First-principles data

Task: estimate the r²SCAN+rVV10 result for the reaction NH3(g) → NH2* + H* (dissociative adsorption; NH2 goes to the Ge atom and H to the Sn atom) at the two atoms of one dimer (bare Ge and bare Sn) on otherwise H-covered Ge(001)-2×1 (2.56 nm² cell).
Answer: N–Ge distance for the bond formed in the reaction, in the product 1.86 Å and H–Sn distance for the bond formed in the reaction, in the product 1.72 Å